With ωB97X-D3(BJ), we obtain for gaseous GeF3Br⁻ (doublet, anion of: bromotrifluorogermane) a θ_max(F–Ge–F) of 100 °.